{"formula": "ZrTi5Sb2", "sg": "P-4m2", "xc": "PBE", "bulk modulus [GPa]": 116}